Computed values

At the ωB97M-V//r²SCAN+rVV10 level, the reaction Ga(CH3)3(g) → Ga(CH3)2* + CH3* (dissociative adsorption; Ga(CH3)2 goes to the N atom and CH3 to the Ga atom) at two bonded surface atoms (bare Ga and bare N) on clean (10-10) surface of GaN strained in-plane by −3.0% (1.24 nm² surface cell) (remark: not checked against measurements) shows a precursor-state adsorption energy before reaction (negative = bound) of -1.91 eV and an energy change on going from the separated reactants to the product of -2.80 eV.